Calculations on an N atom (in C4H10N; bonded to 2 C, and to Si of the surface) of reacted SiH2(NEt2)2 (split into C4H12NSi (on Si) and C4H10N (on Si)) on bare Si(100), with buckled dimers (p(2×2)) (coverage 0.42 per nm²) with HSE06 ΔSCF on r²SCAN+rVV10 geometries (remark: not checked against measurements; other products may be lower) yield a N 1s binding energy shift with respect to N bonded to 2 C and Si in vapour-phase SiH2(NEt2)2 of -0.76 eV.
With RPBE//r²SCAN+rVV10, we obtain for the reaction O-Co(C5H5)* + MeOH → O-Co(OMe)* + CpH (co-reactant's ligand exchange; following O-H* + CoCp2 → O-Co(C5H5)* + CpH; the grafted Co is bonded to one O and one OH of the surface) on α-cristobalite SiO₂(101) with 4.9 single Si-OH groups per nm² (cell cross-section 1.63 nm² parallel to the surface) (remark: not checked against measurements; the reference surface isn't in its lowest form; the reference surface relaxed to a lower form) an energy of reaction between isolated reactants and isolated products of 0.35 eV, an E(adsorbed products) − E(separated reactants), before desorption of 0.09 eV and a desorption energy of the gas-phase product of 0.26 eV.
With HSE06 on r²SCAN geometries, we obtain for a Ga atom (bonded to 4 O; 3.23 Å from the defect) at an O vacancy holding one H (charge -1; as H on metal; the missing O was bonded to 3 In and 1 Zn; nearest metals In at 1.8 Å, In at 2.1 Å, Zn at 2.2 Å, In at 2.3 Å and Ga at 3.2 Å) in amorphous In-Ga-Zn oxide (In:Ga:Zn = 2:1:1) (remark: such values missed their lab check; a learned potential made the glass; it may ionize in a larger cell; metals trap two of the electrons, and in HSE06 such forms are almost never as stable as charge +1) a C_Q(⁷¹Ga) of 14.1 MHz.
With LDA, we obtain for a parallel bilayer of H-WTe2 on ZrS2 sliding from AbC AbA to AbC BcB stacking (sites labeled bottom to top, uppercase for anions and lowercase for cations, strained to the same lattice parameter) (remark: not checked against measurements; rough, as the gap is nearly or fully closed; the LDA lacks long-range dispersion) an interlayer binding energy (in AbC AbA stacking) of 16.51 meV/Å².
With r²SCAN, we obtain for an H on metal at an O vacancy holding one H (charge -1; with two electrons trapped on metals) in amorphous mixed oxide of indium, gallium and zinc in the atomic proportions 1:3:2 (remark: such values missed their lab check, which had only other elements; a learned potential made the glass; some sites may ionize in a larger cell; some sites aren't minima in HSE06; some sites include a lasting rearrangement of the glass; most sites are probably less stable than at charge +1) a size of the quadrupole coupling C_Q of ²H, mean over the 3 sites where it's bonded to 1 In and 1 Ga of 0.062 MHz and a size of the quadrupole coupling C_Q of ²H, mean over the 3 sites where it's bonded to 1 In and 1 Zn of 0.048 MHz.
Calculations on a surface Al atom (bonded to F and 3 N; 1.7 Å below the adsorbate-free surface's top heavy atom; one of 2 alike) beside intact adsorbed SiCl4 on AlN(0001) with 0.75 F per top-layer Al atom (areal coverage of 1.00 per square nanometer) with HSE06 ΔSCF on r²SCAN+rVV10 geometries (remark: its lab check passed, but had no case like this; the slab has an unscreened polarization field; the slab's own field lowers the top's lines by roughly 0.55 eV against the substrate's; its calibration, in a metal, may not carry over; at best metastable, as a reacted form is lower; a bond of the surface opens) yield an Al 2p3/2 BE (vs. E_vac of the adsorbate-free surface, one-point calibration to experiment) of 79.58 eV.
With r²SCAN with HSE06 band edges, we obtain for an interstitial Pt atom (Ptᵢ) in ordered Ga₀.₈₇₅Al₀.₁₂₅As in F-43m (alloy with ordered site occupancies, growth conditions best suited to forming the defect, μ_Pt − μ_Pt(elemental) = -1.24 eV) (remark: a lower state may be missing; not checked against measurements) a formation energy at the VBM for charge state +1 of 2.78 eV, a formation energy at the VBM for charge state 0 of 2.93 eV and an energy of defect formation with the Fermi level at the gap centre of 2.93 eV.
Calculations on the La–Zr complex (La_Hf–Zr_Hf) in monoclinic HfO₂ (charge +2, spin 3/2, about C1 symmetry, nucleus: Zr with 7 O at 2.05 to 2.19 Å, part of the defect, 7.86 Å from the atom with the most spin) with PBEsol on HSE06 geometries (remark: the isotropic part lacks core polarization) yield a ⁹¹Zr anisotropic hyperfine coupling constant b (A∥ = a + 2b) of -0.12 MHz.
Calculations on an O atom (neighbours In at 2.11 Å (which has 5 O), In at 2.18 Å (5 O), In at 2.27 Å (6 O), In at 2.27 Å (6 O); 2.71 Å from the defect) at an O vacancy (charge 0; the missing O was bonded to 4 In; nearest metals In at 2.0 Å, In at 2.1 Å, In at 2.3 Å, In at 2.8 Å and In at 3.4 Å) in non-crystalline In₂O₃ with r²SCAN ΔSCF (remark: not checked against measurements; a learned potential made the glass; the structure isn't a minimum in HSE06; it may ionize in a larger cell) yield an O 1s core-level binding energy shift relative to the O average in the defect-free film of 0.30 eV.
With r²SCAN, we obtain for NiAl intermetallic in Pm-3m (under uniaxial tension along [221], all other stress components relaxed) (remark: past the first instability in r2SCAN) a lateral strain normal to both the tensile axis and [1-10] at 10% elongation of -4.2 %, a lateral strain normal to both the tensile axis and [1-10] at 12.5% elongation of -5.0 %, a lateral strain normal to both the tensile axis and [1-10] at 15% elongation of -5.9 %, a lateral strain normal to both the tensile axis and [1-10] at 17.5% elongation of -6.8 %, a lateral strain normal to both the tensile axis and [1-10] at 20% elongation of -7.6 % and a lateral strain normal to both the tensile axis and [1-10] at 22.5% elongation of -8.5 %.
Calculations on the B–vacancy complex (B_Be–V_O) in wurtzite BeO (charge +1, atom: Be with 3 O at 1.61 to 1.63 Å, 1.7 Å from the defect) with r²SCAN yield a QTAIM atomic charge of Be in the ground state of 1.68 e and a shift in the QTAIM atomic charge of Be from its value in the defect-free crystal of -0.04 e.
Calculations on an N vacancy near the h-BN/monolayer WSe₂ interface (1.9 Å into the h-BN from interface 1, at a site bonded to 3 B) with HSE06+D3(BJ) (remark: one site in one model; includes a wider rearrangement of the stack; not converged with the cell's size; this method missed its lab check) yield a vertical trap level above E_V of monolayer WSe₂ for charge 0 to +1 of 0.91 eV, an ionic relaxation energy in charge state +1 after a vertical transition from charge state 0 of 0.77 eV and a ΔQ (+1/0) of 1.9 amu^½ Å.
With r²SCAN, we obtain for a Ga atom (bonded to 4 O; 2.70 Å from the defect) at an O vacancy (charge 0; the missing O was bonded to 1 In and 2 Ga; nearest metals Ga at 1.4 Å, In at 2.0 Å, Ga at 2.7 Å, Ga at 2.9 Å and Ga at 3.3 Å) in amorphous InGaO_x (In/Ga = 1/5) (remark: such values missed their lab check; a learned potential made the glass) a C_Q(⁷¹Ga) of 19.1 MHz and an electric field gradient asymmetry parameter of 0.33.
Calculations on a Zn atom (bonded to 4 O at 1.92 to 2.01 Å) in amorphous GaZnO_x (Ga/Zn = 1/5) (quenched structure 5, no defects) with LAK on r²SCAN geometries (remark: such values missed their lab check; a learned potential made the glass) yield a ⁶⁷Zn quadrupolar coupling constant C_Q of 11.7 MHz.
Calculations on the Ga–N complex (Ga_Al–N_O) in sapphire (Al₂O₃) (lowest formation energy configuration for each q) with DD-r²SCAN (remark: the spin is unsure; not checked against measurements) yield a donor level (1+/0) above E_v of 2.02 eV, a dε(+1/0)/dP, referenced to the VBM of -6 meV/GPa and a rate of change with pressure of E_C − E_T for the (+1/0) level of 56 meV/GPa.
Calculations on N on P's site next to a vacancy of P in zinc-blende InP in F-43m (in its lowest form at each charge) with DD-r²SCAN yield a min eig(P_ij), elastic dipole tensor, q = +1, E_F − E_VBM = 0 (positive for expansion) of -20.0 eV, a middle eigenvalue of the elastic dipole tensor, charge state +1, E_F at the valence band maximum (positive for lattice expansion) of -13.7 eV and a largest principal value of the elastic dipole tensor in charge state +1 with the Fermi level at the VBM (positive for lattice expansion) of -9.3 eV.
Calculations on a suspended (0001)-oriented film, 4.02 nm in thickness, of Re in P6₃/mmc (thickness of 18 atomic planes) with r²SCAN (remark: not checked against measurements) yield an energy ΔE above the bulk crystalline phase (T = 0 K) of 0.125 eV atom⁻¹ and an excess energy per unit nominal surface area at 0 K of 2.74 J m-2.
Calculations on an O atom (bonded to 4 Hf at 2.09 to 2.51 Å; 4.2 Å from the defect's centre; 3.6 Å into the amorphous HfO2 from the SiO2/HfO2 interface nearest the channel's upper face) at an O vacancy (charge +2; 4.5 Å into the amorphous HfO2 from the SiO2/HfO2 interface nearest the channel's upper face) in a stack of HfO₂/SiO₂ gate stack on Si(001) with PBEsol ΔSCF on HSE06 geometries (remark: atoms' shifts narrowly missed their lab check; one small model of the interface; includes a wider rearrangement of the stack; a final state kept from drawing electrons into an empty level; without the defect, a final state kept from drawing electrons into an empty level) yield an O 1s core-level shift (CLS) referenced to the same atom in the defect-free cell of 0.61 eV, an initial-state part of the defect-induced O 1s BE shift (same atom, with vs. without the defect) of 0.60 eV and an O 1s chemical shift due to final-state effects, relative to the same atom in the defect-free system of 0.01 eV.
Calculations on the Nb–Si complex (Nb_Zr–Si_Zr) in monoclinic ZrO₂ (charge 0, spin 1/2, about C1 symmetry, nucleus: Zr with 7 O at 2.03 to 2.31 Å, 3.94 Å from the atom with the most spin) with HSE06 yield a local spin population from Voronoi analysis of 0.005 electrons, a PAW-sphere s spin population of the atom of 0.001 electrons and an integrated d spin density inside the atomic PAW sphere of 0.003 electrons.
Calculations on an In atom (bonded to 5 O; 3.00 Å from the defect) at an O vacancy with one H 2.3 Å away (charge -1; as H on metal; the missing O was bonded to 1 In and 2 Zn; the metals nearest to the vacant site are Zn at 1.5 Å, Zn at 1.6 Å, In at 1.8 Å, In at 3.0 Å and In at 3.7 Å) in amorphous InZnO_x (In/Zn = 5/1) with r²SCAN (remark: such values missed their lab check, which had only other elements; a learned potential made the glass; it may ionize in a larger cell; metals trap two of the electrons, and in HSE06 such forms are almost never as stable as charge +1) yield a quadrupole coupling constant C_Q of ¹¹⁵In of 129 MHz and an electric field gradient asymmetry parameter of 0.75.
With HSE06 on r²SCAN geometries, we obtain for the nearest metal to an H on metal at interstitial H (charge -1) in InGaZnO₄ (amorphous, quench rate = 3 K/ps) (remark: such values missed their lab check, which had only other elements; a learned potential made the glass; most sites include a lasting rearrangement of the glass; most sites probably have a lower form) a ¹¹⁵In C_Q magnitude (mean of 8 In sites) of 307 MHz, a magnitude of the ¹¹⁵In NQCC C_Q, lowest of 8 In-occupied sites of 107 MHz, an unsigned quadrupolar coupling C_Q of the ¹¹⁵In nucleus, greatest value among 8 sites where the species is In of 491 MHz, a 1σ variation over 8 In sites in the unsigned ¹¹⁵In NMR quadrupolar coupling C_Q of 133 MHz, an average of abs(C_Q) for indium-115 over the 3 sites where it is bound to 4 O and 1 H of 288 MHz and an average of abs(C_Q) for indium-115 over the 4 sites where it is bound to 5 O and 1 H of 277 MHz.
Calculations on an interstitial Br atom (Brᵢ) in tungsten carbide WC in P-6m2 (Br on the C site with the host atom pushed off it, p(HBr) = p(H₂) = 1 bar, assuming no compound formation) with r²SCAN+rVV10 on rescaled r²SCAN geometries (remark: not checked against measurements; the small cell strains the interstitial, raising its energy) yield a log₁₀ solubility of Br (Br/host atomic ratio) at 100 °C of -157.3, a log₁₀ solubility of Br (Br/host atomic ratio) at 400 °C of -89.6 and a log₁₀ solubility of Br (Br/host atomic ratio) at 800 °C of -58.0.
Calculations on interstitially incorporated H close to where the SiO₂ film meets the 4H-SiC(11-20) substrate (4.3 Å into the amorphous SiO2 from interface 1, bonded to 1 O at charge +1, bonded to 1 Si at charge -1, Fermi level at the VBM of 4H-SiC, against H2 molecules) with HSE06 (remark: one site in one model; not checked against measurements) yield a defect formation energy in charge state -1 of 3.93 eV.
Calculations on the second transition state in the aqueous cleavage of the Si-Si bond of SiHF-Si on an edge of a ten-atom cage cut from silicon and capped with H, as on a (100) face (a cluster model of silicon) by HF with H3O⁺ (3 further explicit waters, etchant at 1 mol/L, its parts already together, associative path; at this point: Si-Si breaks and 2 H transfers) with B3LYP-D4/C-PCM yield an internuclear distance of the scissile Si–Si bond to the leaving group of 3.467 angstrom and an absolute value of the imaginary frequency of 351 cm-1.
Calculations on Be on Hf's site in HfZrO4 in P-1 (an ordered alloy) with r²SCAN (remark: this charge state isn't settled) yield an on-site magnetic moment of Be in the +1 charge state, integrated over the PAW sphere of -0.01 Bohr magnetons.
With HSE06, we obtain for an O vacancy with one H 2.3 Å away (charge 0; as H on metal; the missing O was bonded to 3 Ga; the metals nearest to the vacant site are Ga at 1.8 Å, Ga at 2.0 Å, Ga at 2.2 Å, Ga at 3.1 Å and Zn at 3.4 Å) in amorphous GaZnO_x (Ga/Zn = 5/1) (remark: not checked against measurements; a learned potential made the glass) an E(q) − [E(q+1) + E(q−1)]/2 (positive means charge state q is never stable) of 1.09 eV.
Calculations on the RuF₅* → RuF₄* + F* step on CsCl-type RuSi(110) with Ru/Si termination and a CH₃ precoverage of 7.2 nm⁻² (0.97 nm² of surface per periodic cell) with rev-vdW-DF2 (remark: this method missed its lab check on clean surfaces' barriers; the surface itself rearranges; the layer rearranges into a higher form than its reference, and a lower one may exist; the saddle has no imaginary mode on a rigid slab; the saddle is mainly another motion than the bond's breaking) yield an energy barrier for the surface reaction from the adsorbed initial state of 0.62 eV.
Calculations on the reaction N2* → 2 N* on Al-terminated D023-ZrAl3(110) with r²SCAN+rVV10//rev-vdW-DF2 (remark: not checked against measurements) yield a ΔE_rxn (species adsorbed separately) of -2.36 eV.
Calculations on the etch step *WCl2 + *Cl → WCl3(g) (the W is an adatom, and takes Cl from the terrace) on W(110) with 0.9×10¹⁴ Cl/cm² on its terrace (simulation cell with a 1.13 nm² cross-section parallel to the surface) with rev-vdW-DF2//r²SCAN+rVV10 (remark: not checked against measurements; the open-shell product is less sure) yield an energy change of reaction through to fully separated products of 6.65 eV.
Calculations on CNH₂* → CNH* + H* on Al/Cu-terminated η2-CuAl(001) (axes b < c < a) with RPBE//rev-vdW-DF2 (remark: not checked against measurements) yield a ΔE_rxn (species adsorbed separately) of 0.07 eV.
With r²SCAN, we obtain for interfacial Ru in the Rh(111)/Ta-TaN(0001) coincidence interface (Ta-terminated TaN, WC structure type) (one solute per 1.00 nm² of interface, lattice-matched at 16:13 surface cells with a 13.9° twist, mismatch strain of 1.5% and 1.5% taken up by TaN) (remark: this method missed its lab check; an idealized interface, with no sites tried inside the TaN; the host has moments that may be an artifact; the conductor would break within itself first) a Rice-Wang strengthening energy per solute atom (positive = strengthening, negative = embrittling), solute remaining on the Rh surface of -0.19 eV and a change in ideal work of separation per area, solute remaining on the Rh surface of -0.03 J m-2.
With rev-vdW-DF2, we obtain for H loss from CH₃CH₂CH₂CH* to give CH₃CH₂CH₂C* and H* on the Si-terminated (10-11) facet of hexagonal-phase MoSi₂ (remark: this method missed its lab check) an energy barrier for the surface reaction from the adsorbed initial state of 0.78 eV.